First-principles data

Crystal & Space group & Case & Method & Remark & Result \\
\hline
tetragonal SrNa2SiTe4 & I-42m & - & DFT (PBEsol) & doubtful & mean high-frequency relative permittivity 6.389; directionally averaged long-wavelength refractive index 2.528 \\
In2Ga2PSbAsN & Pm & - & PET-OMat-S (machine-learned potential) & - & vL (polycrystal) 4.284 km/s; S-wave velocity of the polycrystalline material 2.335 km/s; ΘD (elastic) 270.8 K \\
YScAlN3 & P3m1 & +1.6% uniaxial strain along [1-100] & PET-OMAD-S (machine-learned potential) & - & ΔE vs. the undeformed cell 2.305 meV/atom; applied uniaxial stress (σ > 0 for tension) 4.067 GPa \\
monoclinic AsSeCl & P21/m & - & rVV10 & - & K0 28 GPa \\